First-principles data

Formula & Space group & Theory & Mean atomic volume [Å³/atom] \\
\hline
NiPdIn2 & Pmm2 & GAM & 17.3 \\